crystal	symmetry	functional	result
Ce2RbS6	Immm	r²SCAN+rVV10	plasma frequency 0.64 eV; RMS Fermi velocity 0.90 ×10⁵ m/s; figure of merit ρ_0λ 112 ×10⁻¹⁶ Ω m²; minimum plasma frequency 0.05 eV; largest principal value of ω_p 1.11 eV; ρλ product along the best axis 37.4 ×10⁻¹⁶ Ω m²
Mg8NiAu2	C2/m	r²SCAN	plasma frequency 5.90 eV; RMS Fermi velocity 8.47 ×10⁵ m/s; figure of merit ρ_0λ 12.6 ×10⁻¹⁶ Ω m²; minimum plasma frequency 5.11 eV; largest principal value of ω_p 6.27 eV; ρλ product along the best axis 11.3 ×10⁻¹⁶ Ω m²
Zn6AuCa12	Im-3	r²SCAN	plasma frequency 2.14 eV; RMS Fermi velocity 2.63 ×10⁵ m/s; figure of merit ρ_0λ 31.9 ×10⁻¹⁶ Ω m²
YPd4P2	Cmmm	r²SCAN	plasma frequency 4.50 eV; RMS Fermi velocity 5.83 ×10⁵ m/s; figure of merit ρ_0λ 14.8 ×10⁻¹⁶ Ω m²; minimum plasma frequency 4.30 eV; largest principal value of ω_p 4.60 eV; ρλ product along the best axis 13.5 ×10⁻¹⁶ Ω m²